Calculated properties

Within rev-vdW-DF2 on r2SCAN+rVV10 geometries, the reaction Si-O + H2S → Si-SH + H-O of one molecule with one Si-O bond in B/P co-doped amorphous silica (3 B and 2 P per 14 Si, Si28B6P4O75 supercell) (at one 1.66 Å bond selected for a low transition-state energy, attacked Si coordinated by 4 O, leaving O by 1 P and 1 Si, Si–O–P angle 123°) (remark: the same calculation in r2SCAN+rVV10 missed its lab check on reaction energies; the glass is a bond-switching model; other bonds change too; includes a lasting rearrangement of the glass) is found to have an energy of reaction from the separated gas molecule and glass, negative when energetically favored of 0.10 eV. A random distribution of interstitial oxygen in trimolybdenum silicide (Mo3Si) [Pm-3n, no. 223] (12.0 defects per 100 lattice sites) was studied in GGA-PBEsol (remark: the interstitials may not be on their most stable site), where its crystal density equals 8.76 g/cm³ and its volume change relative to the perfect crystal with the same number of lattice sites (uncertainty at least 0.5 percentage points) equals 7.6 %.